First-principles data

Experiment gives LaTe (Fm-3m) a formation enthalpy of -279.2 kJ/mol (298 K, Knudsen effusion mass spectrometry). rocksalt LaTe was studied in rVV10 (remark: doubtful: it includes the strain energy of another functional's geometry), where its formation energy equals -1.54 eV/atom. A neutral Sb-on-Bi antisite in Bi3Sb5 (R3m) (32-atom cell, Bi-rich) was studied in PET-OMAD-S+D3(BJ) (machine-learned potential), where its formation energy equals 0.03 eV.